Simulation summary

[GGA-PBEsol] InScO3 (R32), constrained to the InGaO3 lattice: mean distance to the nearest neighbour = 2.037 Å, mean distance from the Sc site to its 6 nearest neighbours = 2.072 Å